r2SCAN+U fit to orders predicts that MnCrF5 [C2/c] (transition: Curie) has a Curie-Weiss temperature by the fit to orders of 17 K. Experimentally, MnCrF5 (phase not stated) has a Curie-Weiss temperature of -16 K (magnetic susceptibility).